Q: What does r²SCAN give for the neutral Cu vacancy in LaCuO₃ (R-3c, rhombohedral) (Cu-rich)?
A: The unrelaxed formation energy is 5.23 eV.

Task: estimate the r2SCAN with HSE06 band edges result for a Tm substitutional on Sn in TiSnO₄ (Cm, monoclinic) (at (0.68, 0, 0.15) on Wyckoff site 2a, growth optimized to form this defect).
Answer: formation energy with Fermi level in mid gap 0.77 eV

Q: What does r²SCAN give for the Ba₂Cu₃P₄ (010) surface (Ibam, orthorhombic) (outermost layer a half layer of Cu, subsurface Ba)?
A: The surface energy is 0.61 J/m2.

Task: estimate the r2SCAN+rVV10 result for the Ba₃GeO (101) surface (I4/mcm, tetragonal) (outermost layer a half layer of BaGe, subsurface Ba).
Answer: surface energy 0.70 J/m2

Task: estimate the r²SCAN result for the (10-11) surface of Cu3Cr8SnS16 (R3m) (ending in 2 S (out of 3 S) over S and Cu and, on the other side, ending in S (out of 3 S) over Cr and 2 S).
Answer: mean surface energy 0.80 J/m² and mean tensile surface stress averaged over directions 0.3 N/m

Q: What does r²SCAN give for the neutral Sn vacancy in SnNbS₂ (P6₃/mmc, hexagonal) (Sn-rich)?
A: The defect formation energy is 0.57 eV.

Task: estimate the r²SCAN result for the C-Sr pair (C_O–Sr_Hf) in m-hafnium oxide (remark: C_O–Sr_Hf(+4) may not be converged).
Answer: transition level above valence band (+4/+2) 1.56 eV

Q: What does r2SCAN with HSE06 band edges give for a Pb substitutional on Bi in Cs₅BiMo₄O₁₆ (C2/c, monoclinic) (at the allowed chemical potentials that minimize its formation energy) (remark: further charges may be stable)?
A: The formation energy with Fermi level at valence band top (charge -1) is 2.48 eV.